First-principles data

Mg4Pd5Ga (P4/mmm, no. 123) was studied in r²SCAN, where its worst-axis resistivity scaling figure of merit ρ0 × λ equals 11.7 ×10⁻¹⁶ Ω m².